First-principles data

## ordered Ga0.625Al0.375P0.5As0.5 in R3m
DFT-PBEsol results
directional harmonic mean hole mass ⟨1/mh*⟩⁻¹: 0.213 m0

## ordered InSb0.25As0.75 in P-43m
r2SCAN+D3(BJ)-ATM results
bulk modulus: 55 GPa

## Al6Sb5As in Pm, -1.5% uniaxial strain along [100]
DFT (LDA) results
electron effective mass: 0.14 m0

## InS, sheet, -0.75% uniaxial strain in its plane, at right angles to a shortest lattice vector
DFT (LDA) results
ionization energy: 6.62 eV